We ran r²SCAN+rVV10 on full-Heusler Sr$_{2}$AuBi and found that its average sound velocity v$_{m}$ is 1.90 km/s, its longitudinal sound velocity along the fastest direction is 3.32 km/s, its minimum acoustic velocity v$_{min}$ over all propagation directions is 1.52 km/s, its Z$_{ac}$ (polycrystalline) is 23.6 MRayl and its κ$_{min}$ (Cahill, 300 K) is 0.36 W m⁻¹ K⁻¹.
We ran r2SCAN on ordered Mg$_{0.5}$Hg$_{0.5}$Te [R3m, rhombohedral] and found that its average sound velocity v$_{m}$ is 1.70 km/s, its longitudinal sound velocity along the fastest direction is 3.37 km/s, its minimum acoustic velocity v$_{min}$ over all propagation directions is 1.17 km/s, its Z$_{ac}$ (polycrystalline) is 18.0 MRayl and its κ$_{min}$ (Cahill, 300 K) is 0.32 W m⁻¹ K⁻¹.
When Ti$_{4}$AgGaC$_{2}$ [P$\bar{6}$m2, hexagonal] is calculated with r2SCAN (remark: metallic, and in good metals electrons carry most of the heat), the average sound velocity v$_{m}$ is 4.01 km/s, the longitudinal sound velocity along the fastest direction is 7.18 km/s, the minimum acoustic velocity v$_{min}$ over all propagation directions is 2.84 km/s, the Z$_{ac}$ (polycrystalline) is 38.0 MRayl and the κ$_{min}$ (Cahill, 300 K) is 1.12 W m⁻¹ K⁻¹.
We ran r2SCAN on Pb$_{8}$Ge$_{7}$VF$_{48}$ [P$\bar{1}$, triclinic] and found that its average sound velocity v$_{m}$ is 1.52 km/s, its longitudinal sound velocity along the fastest direction is 3.83 km/s, its minimum acoustic velocity v$_{min}$ over all propagation directions is 0.84 km/s, its Z$_{ac}$ (polycrystalline) is 14.6 MRayl and its κ$_{min}$ (Cahill, 300 K) is 0.52 W m⁻¹ K⁻¹.
We ran r2SCAN on Sc$_{6}$MoO$_{12}$ [R$\bar{3}$, rhombohedral] and found that its average sound velocity v$_{m}$ is 4.76 km/s, its longitudinal sound velocity along the fastest direction is 8.75 km/s, its minimum acoustic velocity v$_{min}$ over all propagation directions is 3.46 km/s, its Z$_{ac}$ (polycrystalline) is 35.1 MRayl and its κ$_{min}$ (Cahill, 300 K) is 1.39 W m⁻¹ K⁻¹.
We ran r²SCAN+rVV10 on Mg$_{2}$PtAl [P6$_{3}$/mmc, hexagonal] (remark: metallic, and in good metals electrons carry most of the heat) and found that its average sound velocity v$_{m}$ is 3.33 km/s, its longitudinal sound velocity along the fastest direction is 5.58 km/s, its minimum acoustic velocity v$_{min}$ over all propagation directions is 2.98 km/s, its Z$_{ac}$ (polycrystalline) is 33.6 MRayl and its κ$_{min}$ (Cahill, 300 K) is 0.84 W m⁻¹ K⁻¹.
When pyrite-type ZnSe$_{2}$ is calculated with r²SCAN+rVV10, the average sound velocity v$_{m}$ is 2.60 km/s, the longitudinal sound velocity along the fastest direction is 4.65 km/s, the minimum acoustic velocity v$_{min}$ over all propagation directions is 1.88 km/s, the Z$_{ac}$ (polycrystalline) is 26.2 MRayl and the κ$_{min}$ (Cahill, 300 K) is 0.63 W m⁻¹ K⁻¹.
When Hg$_{3}$Te$_{2}$Se [Imm2, orthorhombic] is calculated with r²SCAN+rVV10 (remark: metallic, and in good metals electrons carry most of the heat), the average sound velocity v$_{m}$ is 1.42 km/s, the longitudinal sound velocity along the fastest direction is 3.03 km/s, the minimum acoustic velocity v$_{min}$ over all propagation directions is 0.93 km/s, the Z$_{ac}$ (polycrystalline) is 22.4 MRayl and the κ$_{min}$ (Cahill, 300 K) is 0.29 W m⁻¹ K⁻¹.
When Ba$_{24}$TiSi$_{7}$O$_{40}$ [I$\bar{4}$m2, tetragonal] is calculated with r2SCAN, the average sound velocity v$_{m}$ is 2.94 km/s, the longitudinal sound velocity along the fastest direction is 5.14 km/s, the minimum acoustic velocity v$_{min}$ over all propagation directions is 2.31 km/s, the Z$_{ac}$ (polycrystalline) is 27.9 MRayl and the κ$_{min}$ (Cahill, 300 K) is 0.79 W m⁻¹ K⁻¹.
We ran r²SCAN+U on Mn$_{16}$O$_{31}$F [Fmm2, orthorhombic] (remark: metallic, and in good metals electrons carry most of the heat) and found that its average sound velocity v$_{m}$ is 5.19 km/s, its longitudinal sound velocity along the fastest direction is 10.09 km/s, its minimum acoustic velocity v$_{min}$ over all propagation directions is 2.51 km/s, its Z$_{ac}$ (polycrystalline) is 44.8 MRayl and its κ$_{min}$ (Cahill, 300 K) is 1.59 W m⁻¹ K⁻¹.
We ran r²SCAN+rVV10 on LiGe [I4$_{1}$/a, tetragonal] (remark: metallic, and in good metals electrons carry most of the heat) and found that its average sound velocity v$_{m}$ is 2.98 km/s, its longitudinal sound velocity along the fastest direction is 4.86 km/s, its minimum acoustic velocity v$_{min}$ over all propagation directions is 2.20 km/s, its Z$_{ac}$ (polycrystalline) is 18.1 MRayl and its κ$_{min}$ (Cahill, 300 K) is 0.78 W m⁻¹ K⁻¹.
When Ni$_{2}$AlO$_{2}$(BO$_{3}$) [Pbam, orthorhombic] is calculated with r²SCAN+U, the average sound velocity v$_{m}$ is 4.92 km/s, the longitudinal sound velocity along the fastest direction is 9.31 km/s, the minimum acoustic velocity v$_{min}$ over all propagation directions is 3.33 km/s, the Z$_{ac}$ (polycrystalline) is 40.4 MRayl and the κ$_{min}$ (Cahill, 300 K) is 1.59 W m⁻¹ K⁻¹.